Compound & Space group & Functional & Mixing enthalpy with respect to I-42d CuAlS$_{2}$ and I-42d CuGaS$_{2}$ [meV per atom] \\
\hline
Cu2AlGaS4 & I-4 & MACE-MPA-0 (machine-learned potential) & -1.186 \\